First-principles data

Q: What does the bands' velocities (r²SCAN, with PBEsol's spin-orbit correction) give for rhombohedral YHfZr2N4 [R3m, no. 160]?
A: The plasma energy in r2SCAN, with any correction for spin-orbit coupling is 6.66 eV.

Q: What does r2SCAN give for cubic HfVF6 [Fm-3m, no. 225]?
A: The bulk modulus is 85 GPa.

Q: What does r²SCAN+rVV10 give for orthorhombic ErBiCl6(102) surface [Amm2, no. 38]?
A: The surface energy is 0.2 J/m2.

Task: estimate the HSEsol result for HgIn4Te3 [P2/c].
Answer: volume 29 Å³/atom

Q: What does r2SCAN give for tetragonal Sc2OsPb [P4/mmm, no. 123]?
A: The mean ε2 of the transitions between bands from 800 to 2500 nm is 33.3, the mean absorption of a small sphere in water from 700 to 1350 nm is 5.7 μm² per μm³ and the mean absorption of a small sphere in water from 400 to 700 nm is 12.0 μm² per μm³.

Q: What does r2SCAN give for tetragonal Fe4Ga [I4/m, no. 87]?
A: The volume is 12 Å³/atom.

Q: What does r2SCAN give for tetragonal MgAl2Te4 [I-4, no. 82]?
A: The density is 4.24 g/cm³ and the energy above competing phases is -12 meV/atom.

Task: estimate the HSE06 result for tetragonal Ag2GaAlTe4 [I-4, no. 82].
Answer: highest vibration at Γ, without the longitudinal shift, in HSE06 305 cm⁻¹, scattering efficiency of the strongest Raman line between 150 and 450 cm⁻¹ in HSE06 44.8 10⁻⁹ per cm and steradian, scattering efficiency of all the Raman lines between 150 and 450 cm⁻¹, longitudinal ones aside, in HSE06 91.3 10⁻⁹ per cm and steradian, share of the strongest Raman line between 150 and 450 cm⁻¹ in the spectrum's area, in HSE06 1 % and strongest Raman line between 150 and 450 cm⁻¹ in HSE06 200 cm⁻¹

Q: What does HSE06 give for orthorhombic Mg3ZnO4 [Pmn21, no. 31]?
A: The calculated band gap is 4.5 eV.

Q: What does r2SCAN give for tetragonal Cs2ZnSnTe4 [I-42m, no. 121]?
A: The electronic permittivity by r2SCAN is 6.28.

Task: estimate the r2SCAN result for Mg2HgF6 [P42/mnm].
Answer: energy of formation -3.0 eV/atom

Task: estimate the B3LYP result for MgBeGe2P4 [I-4].
Answer: calculated least direct gap 2.56 eV, calculated band gap with spin-orbit coupling 2.22 eV, density 3.09 g/cm³ and energy above competing phases 45 meV/atom